{"compound": "gaseous Te(vinyl)2", "system": "name: divinyltellurium", "method": "PBE0-D3(BJ)//ωB97X-D3(BJ)", "remark": "not checked against measurements; the ion is at best metastable", "adiabatic electron affinity [eV]": -0.25, "anion vertical detachment energy [eV]": 1.15}